compound, system, theory, remark, formation energy with the Fermi level at midgap [eV]
8H-ZnS, "substitutional In on the Zn site, Wyckoff position 2b at (1/3, 2/3, 0.75), growth conditions that minimize the defect formation energy", r2SCAN with HSE06 band edges, further charges may be stable, 0.18
wurtzite InP, "substitutional S on the P site, growth conditions giving the lowest defect formation energy", r2SCAN+rVV10 with HSE06 band edges, -, 0.06